r2SCAN+U gives FeAu₂InO₆ [C2/c] a formation energy of -1.0 eV per atom.

r2SCAN+U gives Gd₂FeSbO₇ [Imma] a formation energy of -2.7 eV per atom.

DFT (r2SCAN) predicts that Ca₂Fe₂Ge₂N [C2/m] has a formation energy of -0.6 eV per atom.

DFT (r2SCAN) gives TlRu(SO4)2 [C2/m] a formation energy of -1.3 eV per atom.

r2SCAN+rVV10 gives Tl3Ho2ScS6 [C2/m] a formation energy of -1.7 eV per atom.

r2SCAN+rVV10 predicts that La₃MgN [Pm3̄m] has a formation energy of -0.7 eV per atom.

DFT (r2SCAN) predicts that SnBF₄ [P2₁/c] has a formation energy of -2.6 eV per atom.

DFT (r2SCAN) gives Ti5AuSn3 [Ima2] a formation energy of -0.4 eV per atom.

DFT (r2SCAN) gives VCo2Pt3 [Cmmm] a formation energy of -0.3 eV per atom.

DFT (r2SCAN) predicts that Hf₄W₂C₃P₃ [C2/c] has a formation energy of -0.9 eV per atom.

r2SCAN+rVV10 gives YCu2Sb2O4Se2 [I4/mmm] a formation energy of -1.6 eV per atom.

r2SCAN+rVV10 predicts that C₁₀H₁₆Cl₃N₅Os [C2/c] has a formation energy of -0.2 eV per atom.

DFT (r2SCAN) gives Ca3RhZn3 [C2/m] a formation energy of -0.4 eV per atom.

r2SCAN+rVV10 gives C₁₃H₁₀N₄O [P1̄] a formation energy of 0.0 eV per atom.

r2SCAN+rVV10 predicts that CdInPS [R3m] has a formation energy of -0.6 eV per atom.

DFT (r2SCAN) predicts that Ca₂Pd₆B [P4/mmm] has a formation energy of -0.6 eV per atom.